DFT results

Calculations on an O atom (neighbours Zn at 1.90 Å (which has 4 O), In at 2.03 Å (4 O), In at 2.05 Å (5 O); 2.44 Å from the defect) at an O vacancy (charge +1; the missing O was bonded to 3 In; nearest metals In at 2.2 Å, In at 2.3 Å, In at 3.0 Å, Zn at 3.2 Å and In at 3.7 Å) in amorphous InGaZnO4 with a low mass density of 4.75 g cm⁻³ with HSE06 on r2SCAN geometries (remark: not checked against measurements; a learned potential made the glass; this form is never the stable one in HSE06) yield an isotropic ¹⁷O hyperfine coupling of -82.2 MHz, a principal ¹⁷O hyperfine value (smallest in size) of -73.6 MHz, a principal ¹⁷O hyperfine value (middle in size) of -74.7 MHz and a principal ¹⁷O hyperfine value (largest in size) of -98.4 MHz.